DFT results

Crystal	Space group	Case	Method	Remark	E_surf [J/m²]
HgTe3Zn2	Imm2, #44	(010) facet, 6.6 Å thick film	Stillinger-Weber (force field)	-	0.69
AuHfPd2	P4/mmm, #123	(110) facet, 9.7 Å thick film	DFT (r2SCAN)	-	1.37
CaPdZnGa	R3m	(11-20) surface, 6.5 Å film	mBEEF	doubtful: it includes the strain energy of another functional's geometry	0.98
TaNb3Ru4	P4/mmm	(110) surface, 6.4 Å film	hybrid DFT (HSE06)	doubtful: it includes the strain energy of another functional's geometry	2.56
NiCuAl	Cmcm	(010) surface, 11.7 Å film	DFT-PBEsol	-	2.16
GeInMg2Sr	I4mm, #107	(100) facet, 4.5 Å thick film	PET-OMat-S (machine-learned potential)	-	0.68
IrSiSr	P2_13, #198	(001) facet, 6.4 Å thick film	r²SCAN+D3(BJ)	-	1.40
Al2Mo	Cmcm, #63	(001) facet, 7.3 Å thick film	r²SCAN+D3(BJ)	-	2.73
Al2RhRu	Fm-3m, #225	(110) facet, 4.2 Å thick film	DFT (r2SCAN)	-	2.53
Ag8Cu	P-31m, #162	(0001) facet, 20.8 Å thick film	DFT-PBEsol	-	1.00
Ba3In2O4S2	I4/mmm	(101) surface, 12.7 Å film	r²SCAN+D3(BJ)-ATM	-	0.90
YAuSi	P63mc	(11-20) surface, 4.3 Å film	DFT (r2SCAN)	-	1.41
Ir2SnSr2	C2/c, #15	(100) facet, 9.9 Å thick film	DFT (LDA)	doubtful: it includes the strain energy of another functional's geometry	1.43
Pd4Ti	I4/m, #87	(001) facet, 5.8 Å thick film	mBEEF	doubtful: it includes the strain energy of another functional's geometry	1.58
CaLa2Pt2	P4/mbm, #127	(100) facet, 7.9 Å thick film	HISS+SOC	doubtful: it includes the strain energy of another functional's geometry	0.70
Co2La	P6/mmm, #191	(11-20) facet, 7.8 Å thick film	DFT (r2SCAN)	doubtful	1.41
Ga3Rh2Ru	P-3m1, #164	(10-10) facet, 7.3 Å thick film	DFT (r2SCAN)	-	2.04
IrPSb	P2_1/c, #14	(001) facet, 8.6 Å thick film	DFT (r2SCAN)	-	1.35
Ni2AuSn2Sb2	R-3m	(10-11) surface, 7.3 Å film	SG4	doubtful: it includes the strain energy of another functional's geometry	0.74
NiPTa4	P4/mcc, #124	(101) facet, 7.6 Å thick film	optB86b-vdW	doubtful: it includes the strain energy of another functional's geometry	2.78
BaRuP	P4/nmm	(101) surface, 14.9 Å film	DFT (r2SCAN)	-	0.93
CrMo2W	F-43m, #216	(110) facet, 8.7 Å thick film	DFT-PBEsol	doubtful	3.30
NiSiZr	I4/mmm, #139	(001) facet, 12.9 Å thick film	r²SCAN+rVV10	doubtful: it includes the strain energy of another functional's geometry	2.05
Cs2Se4Sn2Sr	C2/m, #12	(010) facet, 8.5 Å thick film	DFT-PBEsol	doubtful: the cells may differ in a second way, such as a distortion that only some of them made, so their differences needn't come from the stated change	0.32
FeRhTi4	P4/mmm, #123	(110) facet, 6.4 Å thick film	DFT-PBEsol	-	2.27
MoRh	P4/mmm, #123	(110) facet, 11.5 Å thick film	PET-OMat-S (machine-learned potential)	-	2.71
BaCF	C2/m	(010) surface, 6.5 Å film	DFT-PBEsol	-	0.54
CoS2Cl2	C2/m	(001) surface, 13.9 Å film	DFT-PBEsol	-	0.37
HfFe4Ge6	I-42m	(100) surface, 9.1 Å film	DFT (r2SCAN)	doubtful: the cells may be in different spin or electronic states, so their differences needn't come from the stated change	1.53
Cl4Cu2KLi	I222, #23	(010) facet, 11.0 Å thick film	DFT (r2SCAN)	-	0.13
AlAs2B3P2	P3m1, #156	(11-20) facet, 6.7 Å thick film	DFT-PBEsol	-	0.73
CrB-type YSi	Cmcm	(001) surface, 22.8 Å film	DFT-PBEsol	-	1.38